{"formula": "orthorhombic BaSc2Te4", "sg": "Cccm", "case": "using the BaIn2Te4 cell parameters", "xc": "hybrid DFT (HSE06)", "calculated smallest direct gap [eV]": 2.350}
{"formula": "CdHg2In3Sb3O3", "sg": "Cm", "xc": "hybrid DFT (HSE06)", "remark": "doubtful", "harmonic mean of the directional hole effective masses [m_e]": 0.305}
{"formula": "cubic KTaO3", "case": "relaxed from Pm-3m", "xc": "DFT-PBEsol", "unit-cell parameter a [Å]": 3.990, "D_calc [g/cm^3]": 7.006, "mean nearest-neighbour distance [Å]": 2.160, "shortest distance between tantalum and a neighbouring atom [Å]": 1.995, "measured": "a = 3.989 Å (perovskite), density 7.022 g/cm³ (cubic perovskite, calculated from crystal structure)"}
{"formula": "rhombohedral K2BaSnI6", "sg": "R3", "case": "+0.8% uniaxial deformation along [11-20]", "xc": "DFT-PBEsol", "E(ε) − E(0) [meV/atom]": 0.084, "uniaxial stress (+ tensile, − compressive) [GPa]": 0.073}
{"formula": "Ir2Ni", "sg": "P-3m1", "xc": "hybrid DFT (HSE06)", "electronic density of states near the Fermi level (within about 0.4 eV) [states/eV per atom]": 0.530, "spin polarisation near the Fermi level [%]": 14.72, "largest single-site spin moment (m_max) [Bohr magnetons]": 1.255}
{"formula": "hexagonal BeZn2SeTe2", "sg": "P63mc", "xc": "DFT (LDA)", "mean atomic volume [Å³ per atom]": 23.5}
{"formula": "trigonal FrRbAg2Te2", "sg": "P-3m1", "case": "+3.38% shear deformation between [11-20] and [1-100]", "xc": "HISS", "remark": "without LO-TO splitting", "highest-frequency Γ mode without LO–TO splitting [cm⁻¹]": 134}
{"formula": "orthorhombic Ti4SiCN2", "sg": "Pmm2", "case": "using the Mo4SiCN2 cell parameters", "xc": "hybrid DFT (HSE06)", "calculated electronic band gap [eV]": 0.00}